First-principles data

formula & system & method & remark & result \\
\hline
a Si dangling bond (backed by three Si) near the interface of Si2N2O on Si(001) & 1.0 Å into the Si from interface 2 & TASK & one site in one model; the same calculation in HSE06 failed its lab check & effective correlation energy U (charge 0) 1.10 eV \\
free-standing (201) slab of antipolar orthorhombic (Pbca) ZrO2 with 8 cation layers & Miller indices referred to a 10.1 × 5.3 × 5.1 Å cell, 3 H2O adsorbed per 75 Å² surface cell on each side & one-shot HSE06 on r²SCAN+rVV10 orbitals and geometries & the same calculation in r2SCAN+rVV10 missed its lab check & surface energy (mean of both faces, relative to the crystal and free H2O at 0 K) 0.5 J/m2; energy change from the bare film (per H2O taken up, negative if favorable) -1.497 eV \\